Computed values

- LaBi(100) (Fm-3m) on a CaB2O4(101) (Pbcn) substrate: r2SCAN+rVV10 shortest distance across 2.38 Å, interface dipole 0.271 eV
- F-43m ZnTe(100) on R-3 Ba2BiSbO6(01-12), fit 3: r2SCAN+rVV10 shortest distance across 1.89 Å
- Pm-3m RuAl(100) on Pm-3m Rb3AuO(100): r2SCAN+rVV10 shortest distance across 1.82 Å, interface dipole 2.62 eV
- IrO2(100) (P4_2/mnm) on an AlAs(110) (F-43m) substrate: r2SCAN+rVV10 shortest distance across 1.74 Å, interface dipole 1.19 eV